formula & symmetry & system & functional & remark & result \\
\hline
CaGd2BeO5 & Pna21 & - & r²SCAN & the magnetic order is undecided & largest atomic moment 6.89 μB; magnetisation 0.00 T; lead of parallel spins over the best other order -2 meV per magnetic atom \\
Pt$_2$S$_3$ & Pmmn & - & r2SCAN+rVV10 & - & density 7.51 g/cm³; energy above competing phases 235 meV/atom; cohesive energy 4.53 eV/atom; states at Fermi level 0.07 per eV per atom \\
Lu$_3$SbO$_7$ & Cmcm & - & r2SCANh & - & volume 12.6 Å³/atom \\
Sc$_3$SiN$_2$ & P6$_3$/mmc & - & r²SCAN & - & bulk modulus 154 GPa \\
Ag$_2$In$_2$TeS$_3$(1 0 1) surface & C2 & - & r²SCAN & - & surface energy 0.41 J/m2 \\
TaTeS & P21/m & (001) surface & r2SCAN+rVV10 & - & surface energy 0.21 J/m2 \\
Sn$_3$Se$_4$(0001) surface & R$\bar{3}$m & - & r²SCAN & - & work function 5.29 eV \\
KGaTe$_2$ & I$\bar{4}$2d & - & HSE06+D3 & - & energy of formation -0.76 eV/atom \\